Computed values

GdGaAl [Pnma] was studied in r²SCAN, where its volume equals 20.8 Å3/atom.